{"compound": "Ti3Ru2Ir", "space_group": "I4/mmm", "system": "I4/mmm configuration, 67% heteroatomic pairs", "method": "PET-MAD-S 1.6 (machine-learned potential)", "Hill shear modulus [GPa]": 84.71, "modulus of elasticity (Hill average) [GPa]": 217.0, "highest zone-center phonon frequency of the computed cell [cm^-1]": 301.2, "E − E(P4/mmm ordering) [meV per atom]": -11.05, "Poisson's ratio (Hill)": 0.281, "longitudinal sound velocity vl (polycrystalline) [km s⁻¹]": 5.247}
{"compound": "BeAg2HfS4", "space_group": "I-42m", "method": "PET-MAD-S 1.6 (machine-learned potential)", "Hill shear modulus [GPa]": 13.62, "modulus of elasticity (Hill average) [GPa]": 38.23, "elastic tensor component C11 [GPa]": 80.62, "elastic tensor component C12 [GPa]": 63.62, "elastic tensor component C13 [GPa]": 55.92, "elastic tensor component C33 [GPa]": 82.39}
{"compound": "BaSrCdLaTe4", "space_group": "Imma", "system": "Imma configuration, 100% heteroatomic pairs", "method": "SevenNet-0 (machine-learned potential)", "Hill shear modulus [GPa]": 12.65, "modulus of elasticity (Hill average) [GPa]": 33.78, "highest zone-center phonon frequency of the computed cell [cm^-1]": 114.6, "E − E(P2/m ordering) [meV per atom]": 12.44, "Poisson's ratio (Hill)": 0.335, "longitudinal sound velocity vl (polycrystalline) [km s⁻¹]": 3.013}
{"compound": "PtIr2Ge4", "space_group": "R-3m", "method": "MACE-MPA-0 (machine-learned potential)", "Hill shear modulus [GPa]": 38.05, "modulus of elasticity (Hill average) [GPa]": 105.3, "elastic tensor component C11 [GPa]": 169.6, "elastic tensor component C12 [GPa]": 130.6, "elastic tensor component C13 [GPa]": 121.7, "elastic tensor component C33 [GPa]": 322.2}
{"compound": "Hg2SiSe4", "space_group": "I-42m", "method": "DFT-PBEsol", "Hill shear modulus [GPa]": 13.69, "modulus of elasticity (Hill average) [GPa]": 35.68, "elastic tensor component C11 [GPa]": 42.59, "elastic tensor component C12 [GPa]": 18.78, "elastic tensor component C13 [GPa]": 26.86}
{"compound": "C4H20B4I2N2O6", "space_group": "P-1", "system": "at 3 GPa", "method": "rVV10", "Hill shear modulus [GPa]": 10.49, "modulus of elasticity (Hill average) [GPa]": 28.24, "Poisson's ratio (Hill)": 0.347}
{"compound": "SiS2 (silicon(IV) sulfide)", "space_group": "P42/nmc", "system": "at the lattice parameters of GeS2", "method": "rVV10", "remark": "doubtful: a control may not isolate what it is meant to, or may not be quite as described", "Hill shear modulus [GPa]": 19.68, "modulus of elasticity (Hill average) [GPa]": 47.24, "elastic tensor component C11 [GPa]": 131.3, "elastic tensor component C12 [GPa]": -10.95, "elastic tensor component C13 [GPa]": 8.30, "elastic tensor component C44 [GPa]": 10.79}
{"compound": "CuIn3As2S2", "space_group": "P-4m2", "method": "BEEF-vdW", "Hill shear modulus [GPa]": 22.59, "modulus of elasticity (Hill average) [GPa]": 58.98, "elastic tensor component C11 [GPa]": 90.81, "elastic tensor component C12 [GPa]": 24.49, "elastic tensor component C13 [GPa]": 40.54, "elastic tensor component C33 [GPa]": 63.94}
{"compound": "FeAl5", "space_group": "P-62m", "method": "SevenNet-0 (machine-learned potential)", "Hill shear modulus [GPa]": 39.87, "modulus of elasticity (Hill average) [GPa]": 106.8, "elastic tensor component C11 [GPa]": 177.1, "elastic tensor component C12 [GPa]": 94.52, "elastic tensor component C13 [GPa]": 72.25, "elastic tensor component C33 [GPa]": 166.7}
{"compound": "CaAl2Bi2", "space_group": "P63/mmc", "system": "on the lattice of CaIn2Bi2", "method": "hybrid DFT (HSE06)", "Hill shear modulus [GPa]": 20.17, "modulus of elasticity (Hill average) [GPa]": 47.06, "elastic tensor component C11 [GPa]": 55.21, "elastic tensor component C12 [GPa]": 10.35, "elastic tensor component C13 [GPa]": 7.93, "elastic tensor component C33 [GPa]": 49.50}
{"compound": "K2LiAs", "space_group": "Cmcm", "method": "PET-MAD-S 1.6 (machine-learned potential)", "Hill shear modulus [GPa]": 8.80, "modulus of elasticity (Hill average) [GPa]": 22.77, "Poisson's ratio (Hill)": 0.293, "longitudinal sound velocity vl (polycrystalline) [km s⁻¹]": 3.704, "transverse sound velocity vt of the polycrystalline aggregate [km s⁻¹]": 2.003, "Debye characteristic temperature from elastic data [K]": 213.5}
{"compound": "ordered Mg0.25Zn0.75S0.75Te0.25", "space_group": "R3m", "method": "PET-OMat-S (machine-learned potential)", "Hill shear modulus [GPa]": 26.80, "modulus of elasticity (Hill average) [GPa]": 69.08, "elastic tensor component C11 [GPa]": 90.86, "elastic tensor component C12 [GPa]": 34.08, "elastic tensor component C13 [GPa]": 31.91, "elastic tensor component C33 [GPa]": 114.7}
{"compound": "Ag2AlInSTe3", "space_group": "P1", "method": "MACE-MPA-0 (machine-learned potential)", "Hill shear modulus [GPa]": 13.41, "modulus of elasticity (Hill average) [GPa]": 36.15, "Poisson's ratio (Hill)": 0.348, "longitudinal sound velocity vl (polycrystalline) [km s⁻¹]": 3.320, "transverse sound velocity vt of the polycrystalline aggregate [km s⁻¹]": 1.603, "Debye characteristic temperature from elastic data [K]": 171.3}
{"compound": "MgAu8", "space_group": "I4/mmm", "method": "EAM (force field)", "Hill shear modulus [GPa]": 26.11, "modulus of elasticity (Hill average) [GPa]": 73.79, "elastic tensor component C11 [GPa]": 181.0, "elastic tensor component C12 [GPa]": 105.2, "elastic tensor component C13 [GPa]": 134.7, "elastic tensor component C33 [GPa]": 164.0}
{"compound": "Ta4CrMn3", "space_group": "P4/mmm", "method": "PET-OMat-S (machine-learned potential)", "Hill shear modulus [GPa]": 99.22, "modulus of elasticity (Hill average) [GPa]": 259.6, "elastic tensor component C11 [GPa]": 412.2, "elastic tensor component C12 [GPa]": 134.1, "elastic tensor component C13 [GPa]": 132.4, "elastic tensor component C33 [GPa]": 409.7}
{"compound": "Al2TaNbO8", "space_group": "Cm", "method": "SevenNet-0+D3(BJ) (machine-learned potential)", "Hill shear modulus [GPa]": 71.68, "modulus of elasticity (Hill average) [GPa]": 190.1, "Poisson's ratio (Hill)": 0.326, "longitudinal sound velocity vl (polycrystalline) [km s⁻¹]": 7.256, "transverse sound velocity vt of the polycrystalline aggregate [km s⁻¹]": 3.688, "Debye characteristic temperature from elastic data [K]": 538.0}
{"compound": "UFe4Al", "space_group": "F-43m", "method": "MACE-MPA-0 (machine-learned potential)", "Hill shear modulus [GPa]": 20.03, "modulus of elasticity (Hill average) [GPa]": 57.25, "elastic tensor component C11 [GPa]": 141.2, "elastic tensor component C12 [GPa]": 131.5, "elastic tensor component C44 [GPa]": 46.09, "Poisson's ratio (Hill)": 0.429}
{"compound": "BaSrMg5Au5", "space_group": "Pmmm", "method": "PET-OMat-S (machine-learned potential)", "Hill shear modulus [GPa]": 21.95, "modulus of elasticity (Hill average) [GPa]": 57.94, "Poisson's ratio (Hill)": 0.320, "longitudinal sound velocity vl (polycrystalline) [km s⁻¹]": 3.268, "transverse sound velocity vt of the polycrystalline aggregate [km s⁻¹]": 1.683, "Debye characteristic temperature from elastic data [K]": 195.1}
{"compound": "LiSeO4", "space_group": "P-1", "method": "DFT-PBEsol", "Hill shear modulus [GPa]": 18.56, "modulus of elasticity (Hill average) [GPa]": 47.32, "Poisson's ratio (Hill)": 0.275, "longitudinal sound velocity vl (polycrystalline) [km s⁻¹]": 4.244, "transverse sound velocity vt of the polycrystalline aggregate [km s⁻¹]": 2.365}
{"compound": "Mn4Co3Fe", "space_group": "P4/mmm", "method": "DFT-PBEsol", "Hill shear modulus [GPa]": 110.0, "modulus of elasticity (Hill average) [GPa]": 284.4, "elastic tensor component C11 [GPa]": 316.6, "elastic tensor component C12 [GPa]": 183.8, "elastic tensor component C13 [GPa]": 185.7, "elastic tensor component C33 [GPa]": 316.4}
{"compound": "RbCdInCl6", "space_group": "P312", "method": "PET-MAD-S 1.6+D3(BJ) (machine-learned potential)", "Hill shear modulus [GPa]": 7.15, "modulus of elasticity (Hill average) [GPa]": 18.95, "elastic tensor component C11 [GPa]": 37.91, "elastic tensor component C12 [GPa]": 20.22, "elastic tensor component C13 [GPa]": 13.72, "elastic tensor component C33 [GPa]": 15.58}
{"compound": "In2BiP", "space_group": "P-4m2", "method": "DFT-PBEsol", "Hill shear modulus [GPa]": 17.83, "modulus of elasticity (Hill average) [GPa]": 47.53, "elastic tensor component C11 [GPa]": 75.79, "elastic tensor component C12 [GPa]": 28.74, "elastic tensor component C13 [GPa]": 37.74, "elastic tensor component C33 [GPa]": 66.93}
{"compound": "InGeSb", "space_group": "P63mc", "method": "MACE-MPA-0 (machine-learned potential)", "Hill shear modulus [GPa]": 10.30, "modulus of elasticity (Hill average) [GPa]": 27.58, "elastic tensor component C11 [GPa]": 42.75, "elastic tensor component C12 [GPa]": 24.28, "elastic tensor component C13 [GPa]": 24.32, "elastic tensor component C33 [GPa]": 30.24}
{"compound": "Li3TaNb2Co3Al3", "space_group": "Cc", "method": "SevenNet-0 (machine-learned potential)", "Hill shear modulus [GPa]": 27.28, "modulus of elasticity (Hill average) [GPa]": 76.80, "highest zone-center phonon frequency of the computed cell [cm^-1]": 566.8, "relative energy vs. the Imm2 ordering with 100% heteroatomic pairs [meV per atom]": 40.30, "Poisson's ratio (Hill)": 0.407, "longitudinal sound velocity vl (polycrystalline) [km s⁻¹]": 5.166}
{"compound": "Na9PTe3", "space_group": "Pm-3m", "method": "DFT (r2SCAN)", "Hill shear modulus [GPa]": 14.52, "modulus of elasticity (Hill average) [GPa]": 35.82, "elastic tensor component C11 [GPa]": 36.04, "elastic tensor component C12 [GPa]": 15.61, "elastic tensor component C44 [GPa]": 18.37}
{"compound": "ordered Al2SiSe0.5S0.5", "space_group": "Aem2", "method": "PET-OMAD-S (machine-learned potential)", "Hill shear modulus [GPa]": 29.78, "modulus of elasticity (Hill average) [GPa]": 76.96, "highest zone-center phonon frequency of the computed cell [cm^-1]": 472.5, "E − E(I-4 ordering) [meV per atom]": 28.97, "Poisson's ratio (Hill)": 0.292, "longitudinal sound velocity vl (polycrystalline) [km s⁻¹]": 6.314}
{"compound": "La2PdPtGa4Al8", "space_group": "I4/mmm", "method": "PET-OMat-S (machine-learned potential)", "Hill shear modulus [GPa]": 42.16, "modulus of elasticity (Hill average) [GPa]": 108.5, "elastic tensor component C11 [GPa]": 135.6, "elastic tensor component C12 [GPa]": 52.53, "elastic tensor component C13 [GPa]": 66.41, "elastic tensor component C33 [GPa]": 120.2}
{"compound": "Cu3AsS3Se", "space_group": "Cm", "method": "MACE-MPA-0 (machine-learned potential)", "Hill shear modulus [GPa]": 21.48, "modulus of elasticity (Hill average) [GPa]": 57.55, "Poisson's ratio (Hill)": 0.340, "longitudinal sound velocity vl (polycrystalline) [km s⁻¹]": 4.334, "transverse sound velocity vt of the polycrystalline aggregate [km s⁻¹]": 2.135, "Debye characteristic temperature from elastic data [K]": 265.6}
{"compound": "Rb2PdF3Cl", "space_group": "Amm2", "system": "at the lattice parameters of K2PdF3Cl", "method": "SevenNet-0 (machine-learned potential)", "Hill shear modulus [GPa]": 12.21, "modulus of elasticity (Hill average) [GPa]": 32.27, "Poisson's ratio (Hill)": 0.322, "longitudinal sound velocity vl (polycrystalline) [km s⁻¹]": 3.335, "transverse sound velocity vt of the polycrystalline aggregate [km s⁻¹]": 1.710, "Debye characteristic temperature from elastic data [K]": 206.7}
{"compound": "LiCa5Hg5Sn", "space_group": "Imm2", "method": "MACE-MPA-0 (machine-learned potential)", "Hill shear modulus [GPa]": 16.51, "modulus of elasticity (Hill average) [GPa]": 41.66, "Poisson's ratio (Hill)": 0.262, "longitudinal sound velocity vl (polycrystalline) [km s⁻¹]": 2.717, "transverse sound velocity vt of the polycrystalline aggregate [km s⁻¹]": 1.544, "Debye characteristic temperature from elastic data [K]": 171.3}
{"compound": "La2Rh3Zn", "space_group": "R-3m", "method": "PET-MAD-S 1.6 (machine-learned potential)", "Hill shear modulus [GPa]": 33.03, "modulus of elasticity (Hill average) [GPa]": 90.04, "elastic tensor component C11 [GPa]": 157.5, "elastic tensor component C12 [GPa]": 65.46, "elastic tensor component C13 [GPa]": 87.51, "elastic tensor component C33 [GPa]": 207.4}
{"compound": "Mg5HgSTe5", "space_group": "Pmm2", "method": "MACE-MPA-0 (machine-learned potential)", "Hill shear modulus [GPa]": 13.81, "modulus of elasticity (Hill average) [GPa]": 36.90, "Poisson's ratio (Hill)": 0.336, "longitudinal sound velocity vl (polycrystalline) [km s⁻¹]": 3.662, "transverse sound velocity vt of the polycrystalline aggregate [km s⁻¹]": 1.820, "Debye characteristic temperature from elastic data [K]": 189.7}